Calculated properties

We ran HSE06 on Ba₂ZnBiSb (Cmc2₁) and found that its formation energy referenced to the Cmc21 phases of Ba₂ZnBi₂ and Ba₂ZnSb₂ is -0.585 meV/atom.